Simulation summary

compound & space group & functional & remark & result & experiment \\
\hline
Ta₃Co₂₀B₆ & Fm-3m & r²SCAN & - & largest local moment 1.44 μB; magnetization 0.92 T; abs(P(EF)) 65 %; energy of the lowest non-ferromagnetic order relative to the ferromagnetic state 28 meV per magnetic atom & - \\
Co3NiPt5 & Imm2 & r²SCAN & - & largest local moment 2.24 μB; magnetization 0.86 T; abs(P(EF)) 55 %; energy of the lowest non-ferromagnetic order relative to the ferromagnetic state 19 meV per magnetic atom & - \\
ZrHg₂ & P4/mmm & r²SCAN & - & largest local moment 0.38 μB; magnetization 0.00 T; abs(P(EF)) 0.00 %; energy of the lowest non-ferromagnetic order relative to the ferromagnetic state -8 meV per magnetic atom & - \\
Li₂NpGe₂ & I4/mmm & r²SCAN & - & largest local moment 3.76 μB; magnetization 0.00 T; abs(P(EF)) 0.00 %; energy of the lowest non-ferromagnetic order relative to the ferromagnetic state -39 meV per magnetic atom & - \\
RbTi₅O₈ & Pm & r²SCAN & the magnetic order is undecided & largest local moment 0.42 μB; magnetization 0.07 T; energy of the lowest non-ferromagnetic order relative to the ferromagnetic state 0.0 meV per magnetic atom & - \\
FeIr₄ & I4/m & r²SCAN & - & largest local moment 3.19 μB; magnetization 0.00 T; abs(P(EF)) 0.00 %; energy of the lowest non-ferromagnetic order relative to the ferromagnetic state -24 meV per magnetic atom & - \\
La₅Nd₂O₁₀ & P6₃/mmc & r²SCAN & 4f moments left out; the magnetic order is undecided & largest local moment 0.25 μB; magnetization 0.04 T & - \\
Fe₃Co₈Si₅ & Pm-3m & r²SCAN & - & largest local moment 3.12 μB; magnetization 1.34 T; abs(P(EF)) 81 %; energy of the lowest non-ferromagnetic order relative to the ferromagnetic state 113 meV per magnetic atom & - \\
BaNiP₂O₇ & P2₁/c & r²SCAN+U & the magnetic order is undecided & largest local moment 1.72 μB; magnetization 0.00 T; energy of the lowest non-ferromagnetic order relative to the ferromagnetic state -1 meV per magnetic atom & - \\
Sc₂ZrTi₂C₄ & C2/m & r²SCAN & the magnetic order is undecided & largest local moment 0.06 μB; magnetization 0.08 T; abs(P(EF)) 43 % & - \\
FeOCl-type TiOCl & Pmmn & HSE & - & largest local moment 0.68 μB; magnetization 0.00 T & - \\
EuRhAsF & P4/nmm & r²SCAN & - & largest local moment 6.63 μB; magnetization 0.00 T; abs(P(EF)) 0.00 %; energy of the lowest non-ferromagnetic order relative to the ferromagnetic state -13.3 meV per magnetic atom & - \\
zinc-blende MnS & - & HSE & - & largest local moment 4.30 μB; magnetization 0.00 T; energy of the lowest non-ferromagnetic order relative to the ferromagnetic state -120 meV per magnetic atom & ordered moment 5 μB (β, zinc blende, for Mn) \\
Ni₂TiSi₂O₈ & P-1 & r²SCAN+U & - & largest local moment 1.71 μB; magnetization 0.00 T; energy of the lowest non-ferromagnetic order relative to the ferromagnetic state -3 meV per magnetic atom & - \\
Li₂PaBr₆ & Pnnm & r²SCAN+rVV10 & the magnetic order is undecided & largest local moment 0.97 μB; magnetization 0.05 T; energy of the lowest non-ferromagnetic order relative to the ferromagnetic state 0.0 meV per magnetic atom & - \\
AlCrTa₂O₈ & Imm2 & HSE & - & largest local moment 2.43 μB; magnetization 0.00 T; energy of the lowest non-ferromagnetic order relative to the ferromagnetic state -2 meV per magnetic atom & - \\
Cu₃HfTa₃O₁₂ & R-3 & r²SCAN & the magnetic order is undecided & largest local moment 0.48 μB; magnetization 0.11 T; abs(P(EF)) 100 %; energy of the lowest non-ferromagnetic order relative to the ferromagnetic state 4 meV per magnetic atom & - \\
YCoSi & P4/nmm & r²SCAN & - & largest local moment 0.09 μB; magnetization 0.06 T; abs(P(EF)) 22 %; energy of the lowest non-ferromagnetic order relative to the ferromagnetic state 7 meV per magnetic atom & - \\
Y₂C & P-3m1 & r²SCAN & - & largest local moment 0.07 μB; magnetization 0.00 T; abs(P(EF)) 0.00 % & - \\
Cs₃Pd₄PbSn & Cm & r²SCAN+rVV10 & the magnetic order is undecided & largest local moment 0.06 μB; magnetization 0.02 T; abs(P(EF)) 1 % & - \\
BiMnSbSe₂S₂ & P2₁ & r²SCAN+rVV10 & - & largest local moment 4.26 μB; magnetization 0.00 T; energy of the lowest non-ferromagnetic order relative to the ferromagnetic state -16.5 meV per magnetic atom & - \\
rhombohedral BiFeO₃ & R3c & r²SCAN & - & largest local moment 3.75 μB; magnetization 0.00 T; energy of the lowest non-ferromagnetic order relative to the ferromagnetic state -280 meV per magnetic atom & ordered moment 3.8 μB (for Fe, approximate); BiFeO3 (rhombohedral R3c): saturation magnetisation 0.0149 T (film, 298 K, weak ferromagnetism, maximum field 30 kOe, substrate contribution subtracted, magnetic hysteresis loop) \\
LiMgNiScO₄ & P4/mmm & r²SCAN+U & - & largest local moment 1.66 μB; magnetization 0.00 T; energy of the lowest non-ferromagnetic order relative to the ferromagnetic state -84 meV per magnetic atom & - \\
Ac₅OsS₄ & I4/m & r²SCAN & - & largest local moment 0.09 μB; magnetization 0.07 T; abs(P(EF)) 2 % & - \\
MnFe3O2N3 & P3m1 & r²SCAN & - & largest local moment 3.40 μB; magnetization 0.00 T; energy of the lowest non-ferromagnetic order relative to the ferromagnetic state -272 meV per magnetic atom & - \\
Ta₂FeNiGe₂ & P2₁/m & r²SCAN & - & largest local moment 2.40 μB; magnetization 0.00 T; abs(P(EF)) 0.00 %; energy of the lowest non-ferromagnetic order relative to the ferromagnetic state -16 meV per magnetic atom & - \\
EuB2O4 & Pccn & HSE & the magnetic order is undecided & largest local moment 6.75 μB; magnetization 1.01 T; energy of the lowest non-ferromagnetic order relative to the ferromagnetic state 0.0 meV per magnetic atom & - \\
Ba4La4Cu4Ti4O23 & P4/mmm & r²SCAN & - & largest local moment 0.54 μB; magnetization 0.00 T; abs(P(EF)) 0.00 %; energy of the lowest non-ferromagnetic order relative to the ferromagnetic state -36.7 meV per magnetic atom & - \\
Mn₁₁IrSe₁₂ & C2/m & r²SCANh & - & largest local moment 4.43 μB; magnetization 0.10 T & - \\
HfCoPt₆ & Fm-3m & r²SCAN & the magnetic order is undecided & largest local moment 2.48 μB; magnetization 0.00 T; abs(P(EF)) 0.00 %; energy of the lowest non-ferromagnetic order relative to the ferromagnetic state -3 meV per magnetic atom & - \\
Heusler Ru₂MnSi & Fm-3m & r²SCAN & - & largest local moment 3.29 μB; magnetization 0.00 T; abs(P(EF)) 0.00 %; energy of the lowest non-ferromagnetic order relative to the ferromagnetic state -79 meV per magnetic atom & - \\
SnNb₇V₇SiO₃₂ & P1 & r²SCAN+U & the magnetic order is undecided & largest local moment 1.47 μB; magnetization 0.00 T; energy of the lowest non-ferromagnetic order relative to the ferromagnetic state -10 meV per magnetic atom & - \\